{"compound": "amorphous Fe62Co28Zr10", "method": "r²SCAN", "remark": "a learned potential made the glass; some cells are partly ordered", "harmonic heat capacity at 100 K [kJ/(kg K)]": 0.233, "harmonic heat capacity at 150 K [kJ/(kg K)]": 0.311, "harmonic heat capacity at 200 K [kJ/(kg K)]": 0.350, "harmonic heat capacity at 250 K [kJ/(kg K)]": 0.371, "harmonic heat capacity at 300 K [kJ/(kg K)]": 0.383, "harmonic heat capacity at 400 K [kJ/(kg K)]": 0.396}
{"compound": "amorphous Hf64Si30Ti6 oxide", "method": "r2SCAN+rVV10", "remark": "a learned potential made the glass", "harmonic heat capacity at 100 K [kJ/(kg K)]": 0.135, "harmonic heat capacity at 150 K [kJ/(kg K)]": 0.204, "harmonic heat capacity at 200 K [kJ/(kg K)]": 0.259, "harmonic heat capacity at 250 K [kJ/(kg K)]": 0.301, "harmonic heat capacity at 300 K [kJ/(kg K)]": 0.334, "harmonic heat capacity at 400 K [kJ/(kg K)]": 0.380}
{"compound": "amorphous Hf31Si25Al22Y22 oxide", "method": "r2SCAN+rVV10", "remark": "a learned potential made the glass", "harmonic heat capacity at 500 K [kJ/(kg K)]": 0.510, "harmonic heat capacity at 600 K [kJ/(kg K)]": 0.533}
{"compound": "amorphous Ta0.88Si0.12O2.44", "method": "r2SCAN+rVV10", "remark": "a learned potential made the glass", "harmonic heat capacity at 500 K [kJ/(kg K)]": 0.369, "harmonic heat capacity at 600 K [kJ/(kg K)]": 0.383}
{"compound": "amorphous Al0.72Si0.28O1.64", "method": "r2SCAN+rVV10", "remark": "a learned potential made the glass", "harmonic heat capacity at 500 K [kJ/(kg K)]": 1.00, "harmonic heat capacity at 600 K [kJ/(kg K)]": 1.06}
{"compound": "amorphous Al0.79Si0.16Ti0.05O1.6", "method": "r2SCAN+rVV10", "remark": "a learned potential made the glass", "harmonic heat capacity at 100 K [kJ/(kg K)]": 0.226, "harmonic heat capacity at 150 K [kJ/(kg K)]": 0.395, "harmonic heat capacity at 200 K [kJ/(kg K)]": 0.544, "harmonic heat capacity at 250 K [kJ/(kg K)]": 0.668, "harmonic heat capacity at 300 K [kJ/(kg K)]": 0.767, "harmonic heat capacity at 400 K [kJ/(kg K)]": 0.906}
{"compound": "amorphous Ge–S (50 at.% Ge and 50 at.% S)", "method": "r2SCAN+rVV10", "remark": "a learned potential made the glass", "harmonic heat capacity at 500 K [kJ/(kg K)]": 0.461, "harmonic heat capacity at 600 K [kJ/(kg K)]": 0.465}
{"compound": "amorphous silicon aluminum oxynitride (Al/(Si+Al) = 0.25, N/(N+O) = 0.51)", "method": "r2SCAN+rVV10", "remark": "a learned potential made the glass", "harmonic heat capacity at 100 K [kJ/(kg K)]": 0.198, "harmonic heat capacity at 150 K [kJ/(kg K)]": 0.355, "harmonic heat capacity at 200 K [kJ/(kg K)]": 0.496, "harmonic heat capacity at 250 K [kJ/(kg K)]": 0.618, "harmonic heat capacity at 300 K [kJ/(kg K)]": 0.720, "harmonic heat capacity at 400 K [kJ/(kg K)]": 0.872}
{"compound": "amorphous Hf0.85Ba0.15O1.85", "method": "r2SCAN+rVV10", "remark": "a learned potential made the glass", "harmonic heat capacity at 500 K [kJ/(kg K)]": 0.317, "harmonic heat capacity at 600 K [kJ/(kg K)]": 0.327}
{"compound": "amorphous Ge0.28Si0.06Sb0.29S0.37", "method": "r2SCAN+rVV10", "remark": "a learned potential made the glass", "harmonic heat capacity at 100 K [kJ/(kg K)]": 0.220, "harmonic heat capacity at 150 K [kJ/(kg K)]": 0.272, "harmonic heat capacity at 200 K [kJ/(kg K)]": 0.302, "harmonic heat capacity at 250 K [kJ/(kg K)]": 0.319, "harmonic heat capacity at 300 K [kJ/(kg K)]": 0.330, "harmonic heat capacity at 400 K [kJ/(kg K)]": 0.342}
{"compound": "amorphous Si-La-O (cation ratio Si:La = 89:11)", "method": "r2SCAN+rVV10", "remark": "a learned potential made the glass", "harmonic heat capacity at 500 K [kJ/(kg K)]": 0.820, "harmonic heat capacity at 600 K [kJ/(kg K)]": 0.872}
{"compound": "amorphous Fe44P25Co17Si14", "method": "r²SCAN", "remark": "a learned potential made the glass", "harmonic heat capacity at 100 K [kJ/(kg K)]": 0.242, "harmonic heat capacity at 150 K [kJ/(kg K)]": 0.350, "harmonic heat capacity at 200 K [kJ/(kg K)]": 0.413, "harmonic heat capacity at 250 K [kJ/(kg K)]": 0.451, "harmonic heat capacity at 300 K [kJ/(kg K)]": 0.475, "harmonic heat capacity at 400 K [kJ/(kg K)]": 0.501}
{"compound": "amorphous Sn0.08As0.18Sb0.11Se0.63", "method": "r2SCAN+rVV10", "remark": "a learned potential made the glass", "harmonic heat capacity at 100 K [kJ/(kg K)]": 0.211, "harmonic heat capacity at 150 K [kJ/(kg K)]": 0.247, "harmonic heat capacity at 200 K [kJ/(kg K)]": 0.264, "harmonic heat capacity at 250 K [kJ/(kg K)]": 0.272, "harmonic heat capacity at 300 K [kJ/(kg K)]": 0.277, "harmonic heat capacity at 400 K [kJ/(kg K)]": 0.283}
{"compound": "amorphous As34Ge15Se51", "method": "r2SCAN+rVV10", "remark": "a learned potential made the glass", "harmonic heat capacity at 500 K [kJ/(kg K)]": 0.319, "harmonic heat capacity at 600 K [kJ/(kg K)]": 0.321}
{"compound": "amorphous Ge0.35Sb0.32S0.33", "method": "r2SCAN+rVV10", "remark": "a learned potential made the glass", "harmonic heat capacity at 500 K [kJ/(kg K)]": 0.324, "harmonic heat capacity at 600 K [kJ/(kg K)]": 0.327}
{"compound": "amorphous In0.16As0.07Te0.22Se0.55", "method": "r2SCAN+rVV10", "remark": "a learned potential made the glass", "harmonic heat capacity at 500 K [kJ/(kg K)]": 0.259, "harmonic heat capacity at 600 K [kJ/(kg K)]": 0.260}
{"compound": "amorphous Zn0.78Ga0.12W0.1O1.26", "method": "r2SCAN+rVV10", "remark": "a learned potential made the glass", "harmonic heat capacity at 500 K [kJ/(kg K)]": 0.521, "harmonic heat capacity at 600 K [kJ/(kg K)]": 0.537}
{"compound": "amorphous Si85O9H6 at 2.171 g/cm³", "method": "r2SCAN+rVV10", "remark": "a learned potential made the glass", "harmonic heat capacity at 500 K [kJ/(kg K)]": 0.873, "harmonic heat capacity at 600 K [kJ/(kg K)]": 0.900}
{"compound": "amorphous silicon oxynitride (N/(N+O) = 0.56)", "method": "r2SCAN+rVV10", "remark": "a learned potential made the glass", "harmonic heat capacity at 500 K [kJ/(kg K)]": 0.961, "harmonic heat capacity at 600 K [kJ/(kg K)]": 1.03}
{"compound": "amorphous Si0.35Zr0.15Te0.5O2", "method": "r2SCAN+rVV10", "remark": "a learned potential made the glass", "harmonic heat capacity at 500 K [kJ/(kg K)]": 0.539, "harmonic heat capacity at 600 K [kJ/(kg K)]": 0.562}
{"compound": "amorphous Si oxynitride with 42% N", "method": "r2SCAN+rVV10", "remark": "a learned potential made the glass; the cells have voids", "harmonic heat capacity at 100 K [kJ/(kg K)]": 0.210, "harmonic heat capacity at 150 K [kJ/(kg K)]": 0.361, "harmonic heat capacity at 200 K [kJ/(kg K)]": 0.495, "harmonic heat capacity at 250 K [kJ/(kg K)]": 0.612, "harmonic heat capacity at 300 K [kJ/(kg K)]": 0.711, "harmonic heat capacity at 400 K [kJ/(kg K)]": 0.861}
{"compound": "amorphous Mg0.35Si0.3B0.27Al0.08O1.475", "method": "r2SCAN+rVV10", "remark": "a learned potential made the glass", "harmonic heat capacity at 500 K [kJ/(kg K)]": 1.07, "harmonic heat capacity at 600 K [kJ/(kg K)]": 1.14}
{"compound": "amorphous Sb0.34Se0.66", "method": "r2SCAN+rVV10", "remark": "a learned potential made the glass", "harmonic heat capacity at 500 K [kJ/(kg K)]": 0.263, "harmonic heat capacity at 600 K [kJ/(kg K)]": 0.264}
{"compound": "amorphous Zn0.32Al0.31In0.28Sn0.09O1.385", "method": "r2SCAN+rVV10", "remark": "a learned potential made the glass", "harmonic heat capacity at 500 K [kJ/(kg K)]": 0.558, "harmonic heat capacity at 600 K [kJ/(kg K)]": 0.578}